First-principles data

According to PBEsol, the band of the Si-O stretch of O bonded to Ga and Si (one mode per cell) at the reacting site after the step O-SiH2(NEt2)* + H2O → O-SiH2(OH)* + HNEt2 (earlier: SiH2(NEt2)2 binds at O-H and loses NEt2 as HNEt2) on a-InGaZnO$_{4}$ surface at a coverage of 6.9 OH/nm² (1.2 nm² supercell) (remark: not checked against measurements; one small patch, and a learned potential made the glass; the product may have lower forms) has an infrared intensity (per cell, field normal to the surface) of 6.3 km/mol.
According to r2SCAN+rVV10, the band of the twist of NH2 bonded to Hf and Si (mixed with the rock of NH2 bonded to Si; the higher in wavenumber of 2 such; one mode per cell) at the reacting site after the step N-H* + N-Hf(NH2)3* → (N)2Hf(NH2)2* + NH3 (earlier: HfCl4 binds at N-H and loses Cl as HCl, then NH3 replaces the grafted group's Cl with NH2, releasing HCl (three times)) on β-Si3N4(0001) with 6.0 NH2 and 6.0 NH per nm² (1.5 nm² cell) (remark: not checked against measurements; the product may have lower forms) has an infrared intensity (per cell, field normal to the surface) of 5.2 km/mol.
At the PBEsol level, the band of the O-H stretch of hydrogen-bonded OH bonded to Si (one mode per cell) at the reacting site before the step Hf-O-H* + Zr(NMe2)4 → Hf-O-Zr(NMe2)3* + HNMe2 (earlier: HfCl4 binds at O-H and loses Cl as HCl, then H2O replaces the grafted group's Cl with OH, releasing HCl (three times)) on (101) surface of α-cristobalite SiO$_{2}$ with 4.9 Q³ silanols/nm² (1.6 nm² supercell) (remark: not checked against measurements) shows an infrared intensity (per cell, field normal to the surface) of 290 km/mol.
According to rev-vdW-DF2, the band of the antisymmetric deformation of CH3 bonded to Si (mixed with the antisymmetric deformation of CH3 bonded to Ru and Si; 2 modes per cell) at the reacting site after the step SiHMe3 → SiMe3* + H* on clean Ru(0001) surface (1.0 nm² supercell) (remark: not checked against measurements; the product may have lower forms) has an infrared intensity (per cell, field normal to the surface) of 0.4 km/mol.
At the PBEsol level, the band of the Mo-C stretch of CH3 bonded to Mo and Si (mixed with the skeletal bend at Si bonded to three C and three Mo; symmetric Mo-Si stretch of Si bonded to three C and three Mo; one mode per cell) at the reacting site before the step Cl* + SiMe3* → SiMe3Cl (earlier: SiMe3Cl dissociates at its bond to Cl) on clean Mo(110) surface (1.1 nm² supercell) (remark: not checked against measurements) shows an infrared intensity (per cell, field normal to the surface) of 3.6 km/mol.
At the rev-vdW-DF2 level, the band of the Si-H stretch of SiH bonded to three Si (4 modes per cell) at the reacting site after the step Si-H* + MoOCl4 → Si-MoOCl3* + HCl on 2×1-reconstructed (100) face of silicon with one hydrogen atom chemisorbed on every dimer atom (1.2 nm² supercell) (remark: not checked against measurements; the product may have lower forms) shows an infrared intensity (per cell, field normal to the surface) of 5.4 km/mol.
According to PBEsol, the band of the bend of OH bonded to three La (the higher in wavenumber of 2 such; one mode per cell) at the reacting site before the step O-H* + SiMe3(NMe2) → O-SiMe3* + HNMe2 on hexagonal La$_{2}$O$_{3}$(0001) hydroxylated to 10.0 OH groups per nm² (1.2 nm² supercell) (remark: not checked against measurements; one of several forms of this termination) has an infrared intensity (per cell, field normal to the surface) of 0.5 km/mol.
According to r2SCAN+rVV10, the band of the symmetric C-H stretch of CH3 bonded to Si (3 modes per cell) at the reacting site after the step O-H* + SiMe3(NMe2) → O-SiMe3* + HNMe2 on Ge(100)-(2×1) with coadsorbed OH and H (one pair per dimer, all OH along one edge of the dimer row) (1.3 nm² supercell) (remark: not checked against measurements; the product may have lower forms) has an infrared intensity (per cell, field normal to the surface) of 2.0 km/mol.